{"compound": "scandium-doped rocksalt ZnO, dopant site fraction 4.17%, compensating cation-vacancy site fraction 2.08%", "system": "stress-free, one quasi-random Zn45Sc2O48 cell", "method": "DFT (PBEsol)", "remark": "the same calculation in r2SCAN+rVV10 missed its lab check", "energy relative to the wurtzite phase [meV per formula unit]": 170.0}